According to rev-vdW-DF2, Al(N(CH3)3) adsorbed on Mo(110) has a shortest bond from adsorbate Al to surface Mo of 2.54 Å, a Al-N bond length within the adsorbate of 2.04 Å and a C-N bond length within the adsorbate of 1.49 Å.
According to r2SCAN meta-GGA, an O atom (bonded to 2 Ga and 1 Zn at 1.86 to 1.92 Å) in a-InGaZnO4 at a low density of 5.53 g/cm³ (defect-free, quenched sample 3) (remark: such values missed their lab check; a learned potential made the glass) has a quadrupole coupling C_Q of ¹⁷O of 4.72 MHz and a field-gradient asymmetry η of 0.28.
At the HSE06 (partly with r2SCAN force constants) + T-matrix and Boltzmann transport level, Sn on As's site in zinc-blende AlAs (F-43m) (charge -1, no free-carrier scattering, 1e20 defects/cm³) (remark: the same calculation in r2SCAN missed its lab check on dopants that give free carriers; the defect's scattering is probably a little low) shows a reduction of the lattice thermal conductivity at 300 K of 56 % and an added thermal resistivity at 300 K of 13 m K/kW.
According to ωB97M-V//ωB97X-D3(BJ), the gas-phase dissociative electron attachment e⁻ + InMe(NHMe) → InMe⁻ + NHMe (remark: not checked against measurements) has a thermochemical threshold energy at 0 K of 1.20 eV.
At the scalar-relativistic Hartree-Fock level, the isolated neutral Xe–Ta diatomic system (lowest electronic state found, relative to the separate atoms) (remark: not checked against measurements; lacks spin-orbit coupling, which matters here) shows an interaction energy (3.25 Å apart) of 0.390 eV and an interaction energy (3.5 Å apart) of 0.280 eV.
According to ωB97X-D3(BJ), gaseous Si(NMe2)4 (name: tetrakis(dimethylamino)silane) has a Hirshfeld charge on the Si atom of 0.46 e and a Hirshfeld charge on each dimethylamido ligand of -0.12 e.
According to PBEsol (partly with r2SCAN force constants) + T-matrix and Boltzmann transport, Br on Si's site in diamond cubic Si (Fd-3m) (charge +1, no free-carrier scattering, 1e20 defects/cm³) (remark: the same calculation in r2SCAN missed its lab check on dopants that give free carriers; rough, as its electronic state depends on the k-points) has a mean phonon-defect scattering rate from the force-constant change alone (1 THz) of 0.56 ns⁻¹, a mean phonon-defect scattering rate from the force-constant change alone (1.5 THz) of 3.1 ns⁻¹, a mean phonon-defect scattering rate from the force-constant change alone (2 THz) of 12 ns⁻¹, a mean phonon-defect scattering rate from the force-constant change alone (3 THz) of 230 ns⁻¹, a mean phonon-defect scattering rate from the force-constant change alone (4 THz) of 170 ns⁻¹ and a mean phonon-defect scattering rate from the force-constant change alone (6 THz) of 110 ns⁻¹.
At the binary-encounter-Bethe (BEB) theory on Hartree-Fock orbitals with an ωB97M-V threshold level, gaseous VCl4 (name: vanadium tetrachloride) (remark: not checked against measurements; its ionization threshold is unsure; Hartree-Fock's electronic state may differ from DFT's) shows a peak total electron-impact ionization cross section of 15.5 Å² and an electron energy at the peak of the ionization cross section of 72 eV.
According to optB88-vdW//r2SCAN+rVV10, the reaction O-[C5H13O2Si]* + Hf(NMe2)4 → O-Hf(NMe2)3* + [C5H13O2Si]NMe2 (Hf(NMe2)4 = tetrakis(dimethylamido)hafnium) at a full inhibitor layer of trimethoxy(propyl)silane (bound by Si(nPr)(OMe)3 + H* → SiC5H13O2* + CH4O; 1.6 per nm²) on amorphous Ta2O5 with 4.7 OH per nm² (1.27 nm² cell) (remark: not checked against measurements; an unconfirmed saddle; one patch of a glass that a learned potential made; the slab has a lower form) has a transition-state energy (relative to the separated reactants) of 0.63 eV and an activation barrier (from the adsorbed state) of 1.82 eV.
According to rev-vdW-DF2//r2SCAN+rVV10, the reaction NH2(surface) + 1/2 Cl2(g) → Cl(surface) + 1/2 N2(g) + H2(g) on rearranged form of α-cristobalite SiO2(101) with NH2, after replacing 1.2 NH2 per nm² by Cl (1.63 nm² cell) (remark: not checked against measurements; the surface is metastable, as it has a lower form) has a mean reaction energy (from zero up to this coverage) of -0.30 eV.
According to r2SCAN + transition-state theory with a kT/h prefactor, an O vacancy near the interface of amorphous HfO2 on amorphous SiO2 (5.4 Å into the amorphous SiO2 from interface 1, total charge 0, reaction: Si-Si + H2 → Si-H + H-Si) (remark: one path at one site in one model; the products have a lower arrangement; not checked against measurements) has a log10 of the zero-point-corrected reverse rate per second (at 125 °C) of -7.8 and a log10 of the zero-point-corrected reverse rate per second (at 400 °C) of 0.9.
At the r2SCAN meta-GGA level, an In atom (neighbours O at 2.06, 2.08, 2.12, 2.27 and 2.50 Å; nearest metal In at 3.19 Å; 2.26 Å from the defect) at an O vacancy (charge +1; the missing O was bonded to 3 In and 1 Zn; nearest metals In at 2.0 Å, In at 2.3 Å, Zn at 2.4 Å, In at 2.4 Å and Zn at 3.2 Å) in a-InGaZnO (In:Ga:Zn = 4:1:1) (remark: not checked against measurements; a learned potential made the glass; it may ionize in a larger cell; this method's Ga and In couplings were 30 to 70% too small in two measured radicals; the isotropic part lacks core polarization; this form is never the stable one in HSE06) shows an isotropic ¹¹⁵In hyperfine coupling of 394 MHz, a principal ¹¹⁵In hyperfine value (smallest in size) of 384 MHz, a principal ¹¹⁵In hyperfine value (middle in size) of 385 MHz and a principal ¹¹⁵In hyperfine value (largest in size) of 412 MHz.
According to scalar-relativistic r2SCAN, the isolated neutral Cl–Nb diatomic system (lowest electronic state found, spin-unrestricted) has a net number of unpaired spins (1.2 Å apart) of 4, a net number of unpaired spins (1.8 Å apart) of 4 and a net number of unpaired spins (2 Å apart) of 4.
At the HSE06 hybrid DFT level, H_i in ZnSe (in its lowest form at each charge) (remark: not checked against measurements) shows a lowest principal value of the elastic dipole (positive if it expands the crystal) (charge -1, Fermi level at the valence band top) of 0.2 eV, a middle principal value of the elastic dipole (positive if it expands the crystal) (charge -1, Fermi level at the valence band top) of 1.9 eV and a highest principal value of the elastic dipole (positive if it expands the crystal) (charge -1, Fermi level at the valence band top) of 2.6 eV.
At the HSE06 hybrid DFT level, wurtzite AlN co-doped with Ca (16.7% of cation sites) and Ge (16.7% of cation sites) (stress-free, one quasi-random Al32Ca8Ge8N48 cell) (remark: not checked against measurements) shows a lattice constant a of 3.215 Å and a lattice constant c of 5.136 Å.
According to r2SCAN+rVV10, the reaction Si-N + H2O → Si-OH + H-N of one molecule with one Si-N bond in non-crystalline Si4O5N2 (at one 1.73 Å bond picked as typical, with the attacked Si bonded to 2 O and 2 N, and the leaving N to 3 Si at angles of 107° and 129° to the bond) (remark: this method missed its lab check on reaction energies; a learned potential made the glass; the attacked bond doesn't fully break) has a reaction energy (from the free gas and the empty glass, negative if favourable) of 0.76 eV.